Calculated properties

an adatom of Hf on free-standing monolayer h-BN by rev-vdW-DF2 (remark: the conduction band edge is a weakly bound state; such values missed their lab check) → transition level below conduction band (+2/+1) 5.95 eV, transition level below conduction band (+1/0) 3.08 eV, transition level below conduction band (0/-1) 0.27 eV
gas-phase reaction IrCl(CO)2 → IrCl(CO) + CO by r²SCAN-D4//PBE0-D3(BJ) (remark: not checked against measurements; spin-orbit coupling is treated only roughly) → bond dissociation enthalpy at 298 K 287.4 kJ/mol